Computed values

Compound	Space group	Method	Hole mass (at 22° from [101]) [m_e]	Hole mass (at 27° from a) [m_e]
F7KO4Re2	P2/c	r2SCAN+rVV10	2.5	8.8